First-principles data

We ran DFT-r2SCAN on SbAsO₄ [P2₁/m, No. 11] and found that its mass density is 4.72 g/cm³, its formation energy with respect to competing phases is 21 meV per atom and its cohesive energy Ec is 4.17 eV/atom.

We ran DFT-r2SCAN on Ag3BrCl2 [P-3m1] and found that its mass density is 5.90 g/cm³, its formation energy with respect to competing phases is 2 meV per atom and its cohesive energy Ec is 2.67 eV/atom.

When Ba4Sb2O [P4/nmm] is calculated with DFT-r2SCAN, the mass density is 5.24 g/cm³ and the cohesive energy Ec is 4.08 eV/atom.

When SrGe₂S₅ [Fd-3m, No. 227] is calculated with r2SCAN+rVV10, the mass density is 3.31 g/cm³, the formation energy with respect to competing phases is 4 meV per atom and the cohesive energy Ec is 4.13 eV/atom.

We ran r2SCAN+rVV10 on LiMgAs [F-43m, No. 216] and found that its mass density is 3.03 g/cm³, its formation energy with respect to competing phases is -90 meV per atom and its cohesive energy Ec is 3.05 eV/atom.

When ScTiP₂ [R-3m, No. 166] is calculated with r2SCAN+rVV10, the mass density is 3.82 g/cm³, the formation energy with respect to competing phases is 52 meV per atom, the cohesive energy Ec is 5.53 eV/atom and the DOS at the Fermi level is 0.54 per eV per atom.

We ran r2SCAN+rVV10 on SrLaBr₅ [P2₁/m, No. 11] and found that its mass density is 4.39 g/cm³, its formation energy with respect to competing phases is 82 meV per atom and its cohesive energy Ec is 4.21 eV/atom.

We ran DFT-r2SCAN on TiRh₆SiB₃ [P-6m2, No. 187] and found that its mass density is 9.31 g/cm³, its formation energy with respect to competing phases is 193 meV per atom, its cohesive energy Ec is 5.98 eV/atom and its DOS at the Fermi level is 0.57 per eV per atom.

We ran r2SCAN+rVV10 on YSc [Fd-3m, No. 227] and found that its mass density is 3.88 g/cm³ and its cohesive energy Ec is 4.15 eV/atom.

We ran DFT-r2SCAN on SrMgH4 [Cmc21] and found that its mass density is 2.59 g/cm³, its formation energy with respect to competing phases is -6 meV per atom and its cohesive energy Ec is 2.63 eV/atom.

We ran DFT-r2SCAN on zirconium germanate (ZrGeO₄) [I4₁md, No. 109] and found that its mass density is 5.67 g/cm³, its formation energy with respect to competing phases is 157 meV per atom and its cohesive energy Ec is 6.13 eV/atom.

When Rb3PdC2F [Amm2] is calculated with r2SCAN+rVV10, the mass density is 3.72 g/cm³ and the cohesive energy Ec is 4.11 eV/atom.

When KAg₂PS₄ [I-42m, No. 121] is calculated with DFT-r2SCAN, the mass density is 3.79 g/cm³.

We ran DFT-r2SCAN on thorium trichloride (ThCl₃) [P6₃/m, No. 176] and found that its mass density is 5.21 g/cm³ and its cohesive energy Ec is 4.76 eV/atom.

When CsCu₃ZnTe₃ [R3m, No. 160] is calculated with r2SCAN+rVV10, the mass density is 5.33 g/cm³, the formation energy with respect to competing phases is 183 meV per atom, the cohesive energy Ec is 3.06 eV/atom and the DOS at the Fermi level is 0.23 per eV per atom.

When Mg₃Pt₄Sb₄ [P-43m, No. 215] is calculated with DFT-r2SCAN, the mass density is 9.18 g/cm³, the formation energy with respect to competing phases is 108 meV per atom, the cohesive energy Ec is 4.09 eV/atom and the DOS at the Fermi level is 0.52 per eV per atom.

When SrPd₃B₂ [P6/mmm, No. 191] is calculated with DFT-PBEsol, the mass density is 8.45 g/cm³ and the DOS at the Fermi level is 0.47 per eV per atom.

When AgGeI₃ [P6₃22, No. 182] is calculated with r2SCAN+rVV10, the mass density is 5.71 g/cm³, the formation energy with respect to competing phases is 55 meV per atom and the cohesive energy Ec is 2.55 eV/atom.

When MnPdGe [P-62m, No. 189] is calculated with DFT-r2SCAN, the mass density is 8.42 g/cm³, the formation energy with respect to competing phases is -28 meV per atom, the cohesive energy Ec is 4.14 eV/atom and the DOS at the Fermi level is 0.41 per eV per atom.

We ran r2SCAN+rVV10 on Pb₂InTe₃ [P-3m1, No. 164] and found that its mass density is 7.77 g/cm³, its formation energy with respect to competing phases is 49 meV per atom, its cohesive energy Ec is 3.15 eV/atom and its DOS at the Fermi level is 0.43 per eV per atom.

When CdMnSe2 [P-4m2] is calculated with r2SCAN+rVV10, the mass density is 5.11 g/cm³, the formation energy with respect to competing phases is 15 meV per atom and the cohesive energy Ec is 3.36 eV/atom.

When titanium monoantimonide (TiSb) [P6/mmm, No. 191] is calculated with DFT-r2SCAN, the mass density is 6.45 g/cm³, the formation energy with respect to competing phases is 46 meV per atom, the cohesive energy Ec is 4.14 eV/atom and the DOS at the Fermi level is 0.60 per eV per atom.

We ran optB86b-vdW on aluminum thiophosphate (AlPS₄) [P222, No. 16] and found that its mass density is 2.07 g/cm³ and its formation energy with respect to competing phases is 26 meV per atom.

When TlTaF₆ [R-3, No. 148] is calculated with DFT-r2SCAN, the mass density is 6.38 g/cm³, the formation energy with respect to competing phases is -50 meV per atom and the cohesive energy Ec is 5.12 eV/atom.